Simulation summary

SrPb3GeSe5 (Cm, monoclinic) was studied in r2SCAN+rVV10, where its electron effective mass equals 0.30 m_0.